Computed values

monoclinic CGeSi$_{4}$ (space group #8) / GGA-PBEsol / lattice parameter a: 12.05 Å / unit-cell parameter b: 3.562 Å / unit-cell parameter c: 5.136 Å / calculated density: 3.275 g/cm3 / nearest-neighbor distance averaged over all atoms: 2.082 Å / conventional unit cell angle β: 115.0 °
rock-salt BaSe, (001)-oriented surface, 16.7 Å thick film / GGA-PBE / surface formation energy: 0.28 J m⁻²
rhombohedral Ca$_{2}$FN (space group #166), (11$\bar{2}$0)-oriented surface, 7.1 Å thick film / PBE+D3 / electron affinity: 1.87 eV
monoclinic ordered Si$_{0.5}$Ge$_{0.5}$ (space group #15) / r²SCAN / theoretical lowest direct bandgap: 0.885 eV